Calculated properties

GaRb3P2O8 (C2/m, No. 12) / DFT-r2SCAN / average distance from the Rb site to the atoms in its nearest-neighbour shell: 2.948 Å